HSE06+D3(BJ) run on HfTi2Te6 in P-31m, -3% biaxial strain in (0001), no Poisson relaxation (remark: doubtful) finished: strain energy = 17.65 meV atom⁻¹
r²SCAN run on Sr3Ca3SnS8 in R-3m, -1.5% uniaxial strain along [11-20] finished: strain energy = 1.367 meV atom⁻¹, uniaxial stress (tension positive) = -1.116 GPa
MACE-MPA-0+D3(BJ) (machine-learned potential) run on AlIn3P2AsSb in P1, under uniaxial strain of +1% in the [010] direction finished: strain energy = 0.368 meV atom⁻¹, uniaxial stress (tension positive) = 0.442 GPa
GFN1-xTB (tight binding) run on wurtzite AlP in P63mc, +1.6% biaxial strain in the (0001) plane finished: strain energy = 5.035 meV atom⁻¹, average in-plane normal stress (+ tensile, − compressive) = 2.248 GPa
PET-MAD-S 1.6 (machine-learned potential) run on Ni3In2Ge in P6/mmm, -0.8% biaxial strain in the (11-20) plane finished: strain energy = 1.206 meV atom⁻¹, average in-plane normal stress (+ tensile, − compressive) = -1.514 GPa
BEEF-vdW run on Ti3Si4C7 in R3m, +1% (10-10) biaxial strain finished: strain energy = 2.847 meV atom⁻¹, average in-plane normal stress (+ tensile, − compressive) = 3.950 GPa
PET-OMat-S+D3(BJ) (machine-learned potential) run on marcasite-type ruthenium diarsenide, under uniaxial strain of +2% in the [001] direction finished: strain energy = 4.184 meV atom⁻¹, uniaxial stress (tension positive) = 3.906 GPa
SCAN+rVV10 run on IrAsTe in Pmn21, +1% (100) biaxial strain finished: strain energy = 3.820 meV atom⁻¹, average in-plane normal stress (+ tensile, − compressive) = 3.047 GPa